Q: What does PBEsol+DMFT give for monoclinic TaNbW2 (P2/m, #10)?
A: The largest lasting moment of a d shell in the paramagnet is 0.103 μB, the largest instantaneous moment of a d shell is 1.707 μB and the mass enhancement of the quasiparticles is 1.024.

Task: estimate the PBEsol+DMFT result for trigonal Co2ZnGe2 (P-3m1, #164).
Answer: largest lasting moment of a d shell in the paramagnet 0.154 μB, largest instantaneous moment of a d shell 1.337 μB and mass enhancement of the quasiparticles 1.353

Q: What does PBEsol+DMFT give for orthorhombic MnCo2Pb3 (Cmmm, #65) (fixed MnCo2Sn3 cell)?
A: The largest lasting moment of a d shell in the paramagnet is 3.017 μB and the largest instantaneous moment of a d shell is 3.253 μB.

Task: estimate the PBEsol+DMFT result for orthorhombic Nb3CON (Imm2, #44).
Answer: largest lasting moment of a d shell in the paramagnet 0.033 μB, largest instantaneous moment of a d shell 1.637 μB and mass enhancement of the quasiparticles 1.077